{"formula": "a-HfO2 with a surface OH coverage of 6.7 per nm²", "case": "reaction O-H* + GeCl4 → O-GeCl3* + HCl, 1.19 nm² cell, gas at 10 Pa", "xc": "transition-state theory on HSE06-D3(BJ)//r²SCAN+rVV10", "remark": "not checked against measurements; one patch of a glass that a learned potential made", "Arrhenius-form activation energy for release of the gaseous product from the surface at 250 °C [eV]": 0.30, "lg(k_des/s⁻¹) for gaseous product desorption, T = 250 °C": 11.6}